Simulation summary

We ran rev-vdW-DF2 on CO on clean Au(111) (coverage 0.86 per nm², intact) (remark: the real surface's reconstruction is left out) and found that its shortest C_ads–Au_surf bond distance is 2.02 angstrom.